Calculated properties

1. O6 Os1 Rh1 Sr2 (No. 148): CHGNet 0.3.0 (machine-learned potential) single-crystal elastic constant C44 25.00 GPa, ν (Hill average) 0.403, longitudinal wave velocity of the polycrystalline aggregate 4.821 km s⁻¹, aggregate shear-wave velocity V_S 1.944 km s⁻¹, Θ_D (elastic) 281.1 K
2. Al1 Pt2 Ti1 (No. 123): EAM (force field) (remark: doubtful: it relaxed to a cell whose proportions differ from the given one's by over 8%) single-crystal elastic constant C44 60.70 GPa, ν (Hill average) 0.381, longitudinal wave velocity of the polycrystalline aggregate 4.420 km s⁻¹, aggregate shear-wave velocity V_S 1.936 km s⁻¹, Θ_D (elastic) 260.7 K
3. ZnTlN3O6 (R3): SevenNet-l3i5 (machine-learned potential) single-crystal elastic constant C44 7.25 GPa, ν (Hill average) 0.327, longitudinal wave velocity of the polycrystalline aggregate 3.042 km s⁻¹, aggregate shear-wave velocity V_S 1.543 km s⁻¹, Θ_D (elastic) 216.2 K
4. Al1 Eu1 In2 Mn1 (No. 123): PET-OMat-S (machine-learned potential) single-crystal elastic constant C44 14.61 GPa, ν (Hill average) 0.282, longitudinal wave velocity of the polycrystalline aggregate 3.865 km s⁻¹, aggregate shear-wave velocity V_S 2.128 km s⁻¹, Θ_D (elastic) 245.4 K
5. Cl4 I2 Rb2 Te1 (No. 87), at the lattice parameters of Cs2TeCl4I2: PET-OMat-S (machine-learned potential) single-crystal elastic constant C44 3.01 GPa, ν (Hill average) 0.183, longitudinal wave velocity of the polycrystalline aggregate 1.480 km s⁻¹, aggregate shear-wave velocity V_S 0.922 km s⁻¹, Θ_D (elastic) 87.18 K
6. Ir1 Si2 V5 (No. 115): PET-OMat-S (machine-learned potential) single-crystal elastic constant C44 102.4 GPa, ν (Hill average) 0.267, longitudinal wave velocity of the polycrystalline aggregate 6.722 km s⁻¹, aggregate shear-wave velocity V_S 3.789 km s⁻¹, Θ_D (elastic) 533.1 K
7. Hf1 Ni1 Ru1 V1 (No. 99): SevenNet-l3i5 (machine-learned potential) single-crystal elastic constant C44 33.46 GPa, ν (Hill average) 0.412, longitudinal wave velocity of the polycrystalline aggregate 4.661 km s⁻¹, aggregate shear-wave velocity V_S 1.801 km s⁻¹, Θ_D (elastic) 247.2 K
8. Ba2 Fe1 O6 Ta1 (No. 123), P4/mmm-type order, 67% pairs of dissimilar atoms: PET-OMat-S (machine-learned potential) (remark: not the ground state) single-crystal elastic constant C44 101.2 GPa, highest zone-center phonon frequency of the computed cell 794.9 cm-1, ΔE relative to the P4/mmm ordered structure (33% unlike pairs) -12.84 meV per atom, ν (Hill average) 0.252, longitudinal wave velocity of the polycrystalline aggregate 5.923 km s⁻¹, aggregate shear-wave velocity V_S 3.413 km s⁻¹
9. Cd4 Hg1 Se3 Te2 (No. 8): PBEsol (remark: doubtful: it relaxed to a cell whose proportions differ from the given one's by over 8%) single-crystal elastic constant C44 12.23 GPa, ν (Hill average) 0.363, longitudinal wave velocity of the polycrystalline aggregate 3.264 km s⁻¹, aggregate shear-wave velocity V_S 1.514 km s⁻¹, Θ_D (elastic) 162.1 K
10. Co4 Ge3 Ti1 (No. 139): PET-OMat-S (machine-learned potential) single-crystal elastic constant C44 49.19 GPa, ν (Hill average) 0.386, longitudinal wave velocity of the polycrystalline aggregate 5.008 km s⁻¹, aggregate shear-wave velocity V_S 2.156 km s⁻¹, Θ_D (elastic) 312.9 K
11. C2 Cu1 Na1 (No. 123): SevenNet-0 (machine-learned potential) single-crystal elastic constant C44 3.31 GPa, ν (Hill average) 0.300
12. Co2 Cu2 Ni1 (No. 166): SevenNet-0 (machine-learned potential) single-crystal elastic constant C44 27.80 GPa, ν (Hill average) 0.394, longitudinal wave velocity of the polycrystalline aggregate 5.495 km s⁻¹, aggregate shear-wave velocity V_S 2.297 km s⁻¹, Θ_D (elastic) 345.0 K
13. O6 Sc2 Ti1 V1 (No. 146): MACE-MPA-0 (machine-learned potential) (remark: not the ground state) single-crystal elastic constant C44 82.47 GPa, ν (Hill average) 0.300, longitudinal wave velocity of the polycrystalline aggregate 8.079 km s⁻¹, aggregate shear-wave velocity V_S 4.315 km s⁻¹, Θ_D (elastic) 636.6 K
14. Al5 As3 In3 Sb5 (No. 160): PET-OMat-S (machine-learned potential) single-crystal elastic constant C44 22.94 GPa, ν (Hill average) 0.277, empirically estimated Vickers hardness 3.772 GPa, longitudinal wave velocity of the polycrystalline aggregate 4.212 km s⁻¹, aggregate shear-wave velocity V_S 2.341 km s⁻¹, Θ_D (elastic) 250.1 K
15. Re4 V3 (No. 148): PET-OMAD-S (machine-learned potential) single-crystal elastic constant C44 120.0 GPa, ν (Hill average) 0.318, longitudinal wave velocity of the polycrystalline aggregate 5.370 km s⁻¹, aggregate shear-wave velocity V_S 2.774 km s⁻¹, Θ_D (elastic) 386.0 K
16. Ni5 Ru4 (No. 139): MACE-MPA-0 (machine-learned potential) single-crystal elastic constant C44 134.8 GPa, ν (Hill average) 0.288, longitudinal wave velocity of the polycrystalline aggregate 6.019 km s⁻¹, aggregate shear-wave velocity V_S 3.282 km s⁻¹, Θ_D (elastic) 470.7 K